Q: What does PET-OMat-S (machine-learned potential) give for ZrNbBSi (space group R3m)?
A: The V/N is 15.7 Å³/atom.

Task: estimate the LDA result for CdSnO3 (cadmium metastannate) (space group C2/m, #12).
Answer: V/N 13.3 Å³/atom